Computed values

- Ge2SbPO [Cm], -0.75% (100) biaxial strain: DFT (LDA) atomic volume 20.8 Å³ per atom
- Ga4Ta2ScYAs4 [C222], [100] axis strained uniaxially by -1%: MACE-MPA-0 (machine-learned potential) atomic volume 17.0 Å³ per atom
- Ti3WS3Se5 [Pm], +2.25% (001) biaxial strain: PBE+D3(BJ) atomic volume 20.3 Å³ per atom
- Sn3ZrS4Se4 [P3m1], +1.2% (0001) biaxial strain: PBE+D3(BJ) atomic volume 24.1 Å³ per atom
- ZnCu6Ge [P-6m2], [0001] axis strained uniaxially by +1%: PET-OMAD-S (machine-learned potential) atomic volume 12.0 Å³ per atom
- V2O4Se [C2/m], at a pressure of 6 GPa: PET-OMat-S (machine-learned potential) atomic volume 17.8 Å³ per atom
- Zn5S3SeTe [Imm2]: Stillinger-Weber (force field) atomic volume 22.3 Å³ per atom
- CuGaSSe [P3m1], +0.75% uniaxial strain along [0001]: PET-MAD-S 1.6 (machine-learned potential) atomic volume 20.7 Å³ per atom